DFT results

| Compound | Space group | Case | Theory | Remark | Result |
|---|---|---|---|---|---|
| monoclinic HfZrN2 | No. 12 | - | DFT-HSE06 | - | calculated band gap 0.0 eV |
| monoclinic Fe2PdMn6 | No. 12 | +0.8% biaxial strain in the (001) plane | MACE-MPA-0 (machine-learned potential) | not the ground state | volume 12 Å³/atom |
| orthorhombic CuCoCl3 | No. 36 | - | rev-vdW-DF2 | - | volume 21 Å³/atom |
| In3AlP4 | R-3m | -3% uniaxial strain along [0001] | DFT-PBEsol | - | volume 19 Å³/atom |
| Lu2AsTe | P-6m2 | - | r²SCAN+SOC | - | density of states within about 0.4 eV of the Fermi level 0.384 states/eV per atom |
| triclinic C4H5NO4Te | No. 2 | - | HSE06+D3(BJ) | doubtful: it relaxed to a cell whose proportions differ from the given one's by over 8% | calculated band gap 3.3 eV |
| monoclinic C6Br6 | No. 14 | on the lattice of C6I6 | GW (G₀W₀@r²SCAN) | - | calculated smallest direct gap 5.320 eV |
| orthorhombic PbSnSe3 | No. 38 | - | SCAN | doubtful: it includes the strain energy of another functional's geometry | formation energy -0.3 eV/atom |